{"compound": "alpha-quartz SiO2(0001) carrying 9.7 geminal silanols per square nanometre", "system": "band of the symmetric Hf-Cl stretch of Cl bonded to Hf (one mode per cell) at the reacting site after the step O-H* + HfCl4 → O-HfCl3* + HCl, cell area 1.4 nm²", "method": "r2SCAN+rVV10", "remark": "the product may have lower forms", "mean length of the bonds involved in the stretch [Å]": 2.358, "bond-projected interatomic force constant in Cartesian coordinates [eV/Å²]": 11.7}